First-principles data

compound & symmetry & theory & Fermi-level density of states [per eV per atom] \\
\hline
hafnium zirconium oxide (HfZrO) & P21/c, No. 14 & r2SCAN meta-GGA & 0.28 \\
PbAl3(BO3)4 & R32, No. 155 & r2SCAN meta-GGA & 0.11 \\
intermetallic Mn2RuSn & I-4m2, No. 119 & r2SCAN meta-GGA & 0.34 \\
Cu2Au3Zn3 & P-62m & r2SCAN meta-GGA & 0.27 \\
gadolinium cobalt phosphide (GdCo5P3) & Pnma, No. 62 & r2SCAN meta-GGA & 0.38 \\
SrNi6P2 & Cmmm & r2SCAN meta-GGA & 0.65 \\
barium rhodium phosphide (BaRh4P2) & P42/mnm, No. 136 & r2SCAN meta-GGA & 0.56 \\
intermetallic Ba2Ag2In & P4/mbm, No. 127 & r2SCAN meta-GGA & 0.75 \\
scandium tin nitride (Sc7Sn3N2) & I4/mmm, No. 139 & r2SCAN meta-GGA & 0.52 \\
CuSbF6 (copper(I) hexafluoroantimonate) & P-31c, No. 163 & r2SCAN meta-GGA & 0.12 \\
intermetallic La3Au4Zn2 & C2/m, No. 12 & r2SCAN meta-GGA & 0.70 \\
holmium rhodium silicide (HoRhSi) & Pnma, No. 62 & r2SCAN meta-GGA & 0.41 \\
intermetallic CuGa6 & Cmcm, No. 63 & r2SCAN meta-GGA & 0.35 \\
intermetallic Sc6HfIn5 & Immm, No. 71 & r2SCAN meta-GGA & 0.69 \\
intermetallic Mg14HfBi & P-6m2, No. 187 & r2SCAN meta-GGA & 0.51 \\
barium lead bismuth oxide (Ba3Pb2BiO9) & P-1, No. 2 & r2SCAN meta-GGA & 0.070 \\